At the PET-MAD-S 1.6 (machine-learned potential) level, Ta5TiC6 (space group Pmmm) shows a formation energy from the elements of -0.81 eV atom⁻¹.

At the DFT (LDA) level, hexagonal Cu₉CeMg₂ (space group P6₃/mmc, hexagonal) shows a formation energy from the elements of -0.13 eV atom⁻¹.